First-principles data

| Crystal | Symmetry | System | Theory | Result |
|---|---|---|---|---|
| CuYLaSi₃ | Fmmm, #69 | - | r²SCAN | ħω_p (intraband, unscreened) 2.91 eV; minimum unscreened plasma energy over polarizations 2.67 eV; lowest plasmon energy ħω_pl 14.68 eV; plasmonic figure of merit −ε′/ε″ at 633 nm 0.05; solar absorptance αs (opaque) 49 %; visible light transmission (VLT) through a 10 nm film 29 % |
| Ba2CoPtN | P4/mmm | - | r²SCAN | electronic density of states at the Fermi level N(EF) 0.18 per eV per atom |
| Ni₄ZrSc₅ | P4/mmm, #123 | - | r²SCAN | average QTAIM charge of Sc 1.41 e; average QTAIM charge of Zr -0.74 e; average QTAIM charge of Ni -1.57 e |
| C₁₈H₂₄CuN₆O₁₀ | P-1, #2 | - | r2SCAN+rVV10 shifted to the HSE06 gap | n∞ 1.71; electronic contribution to the dielectric constant 2.93; real part of the complex refractive index at 589 nm 1.74; long-wavelength Δn 0.375; birefringence at 589 nm 0.407; Abbe coefficient 36 |
| Co₃U₃Sb₄ | I-43d, #220 | - | r²SCAN | number of electrons in occupied 6d states per U atom 3.1; number of electrons in occupied 5f states per U atom 2.9; occupied U 5f band center relative to the Fermi level -0.85 eV; number of electrons in occupied 3d states per Co atom 7.8; occupied Co 3d band center relative to the Fermi level -2.00 eV; number of electrons in occupied 5s states per Sb atom 1.4 |
| CdTl2SnPo4 | I-42m | - | r2SCAN+rVV10 | elastic constant C11 36.4 GPa; elastic constant C12 20.1 GPa; elastic constant C13 18.2 GPa; elastic constant C33 52.7 GPa; elastic constant C44 16.3 GPa; elastic constant C66 15.2 GPa |
| Ce3UO8 | R-3m | - | r2SCAN+U | absolute value of the spin moment μS at the U site (SOC included) 0.80 μ_B; total spin moment (SOC included) 1.88 μB per formula unit |
| OsNiBa₂O₆ | P-3m1, #164 | 189Os Mössbauer spectrum | r²SCAN | site-averaged isomer shift δIS referenced to a ¹⁸⁹Ir source -0.79 mm/s |
| Zn₂AgBa | Cmcm, #63 | - | r²SCAN | electronic density of states at the Fermi level N(EF) 0.50 per eV per atom |
| Ta₂Sr₂O₅N | P4/mmm, #123 | - | r²SCAN | calculated band gap with SOC 0.00 eV |
| PuLiRb₂Br₆ | P2₁/c, #14 | - | r2SCAN+rVV10 | volume 32.7 Å³/atom |
| CeTl₂As₂O₆ | C2/m, #12 | - | r2SCAN+rVV10 | energy above the convex hull 51 meV atom⁻¹; cohesive energy per atom 4.76 eV per atom; density ρ 6.97 g/cc; formation energy E_f calculated with spin–orbit coupling (SOC) -1.800 eV per atom |
| Gd₅C₆Cl₃ | C2/m, #12 | - | r²SCAN | average QTAIM charge of Gd 1.79 e; average QTAIM charge of C -1.09 e; average QTAIM charge of Cl -0.79 e |
| Sr2InRhO6 | P21/c | - | r2SCAN shifted to the HSE06 gap | calculated blueshift of the absorption onset from the bandgap 0.06 eV; E_onset (direct absorption, α = 10/μm) 1.61 eV; α_dir(589 nm) 18 per μm; limiting efficiency of a 0.5-micrometre-thick solar cell based on the direct absorption spectrum 30.3 % |
| CsHgMoCl6 | P312 | - | r2SCAN+U+rVV10 | volume 33.0 Å³/atom |
| ZrLi₂F₆ | C2/c, #15 | - | r²SCAN | electron effective mass at 13° from the normal to the bc plane 7.6 m0; me* along b 15 m0; me* (13° from [001]) 16 m0 |
| NpNiSrS₃ | Cmcm, #63 | - | r²SCAN | EFG Vzz (Sr) 3.31 ×10²¹ V/m²; ηQ(Sr) 0.25; magnitude of the Sr quadrupole coupling constant 24.4 MHz; highest Sr NQR frequency 4.05 MHz; EFG Vzz (Ni) -2.38 ×10²¹ V/m²; ηQ(Ni) 0.12 |
| BiScB₂O₆ | R-3, #148 | - | r2SCAN shifted to the HSE06 gap + SOC | n∞ 2.02; electronic contribution to the dielectric constant 4.08; real part of the complex refractive index at 589 nm 2.08; long-wavelength Δn 0.074; birefringence at 589 nm 0.080; Abbe coefficient 25 |
| CsTiSe2S | P-1 | - | r2SCAN+rVV10 | magnitude of the Ti quadrupole coupling constant 11.4 MHz; highest Ti NQR frequency 2.18 MHz; EFG Vzz (S) 1.54 ×10²¹ V/m²; ηQ(S) 0.80; magnitude of the S quadrupole coupling constant 2.58 MHz; highest S NQR frequency 1.42 MHz |
| Pt₇ZnGe₂Bi₂ | I4/mmm, #139 | - | r²SCAN | E_form -0.32 eV per atom |
| TiFrTe₂ | C2/c, #15 | - | r2SCAN+rVV10 | average volume of francium atoms by Bader partitioning 46.3 Å3; average volume of titanium atoms by Bader partitioning 13.6 Å3; average volume of tellurium atoms by Bader partitioning 53.9 Å3 |
| C₁₈H₅₄B₂P₂Si₄ | P-1, #2 | - | r2SCAN + SOC | magnitude of the valence-band spin splitting 0.00 meV; valence-band spin-splitting strength αv 0.00 eV Å; conduction-band spin splitting 0.00 meV; conduction-band spin-splitting coefficient α 0.00 eV Å |
| IrNi₅Ge₂ | Pbam, #55 | - | r²SCAN | nearest-neighbour Ni–Ge distance 2.48 angstrom; first-neighbor distance r(Ni–Ni) 2.49 angstrom; nearest-neighbour Ir–Ge distance 2.55 angstrom |
| Fe6CoIr | P4/mmm | - | r²SCAN | DOS at EF with SOC 0.32 per eV per atom; cohesive energy including spin-orbit coupling 4.97 eV per atom |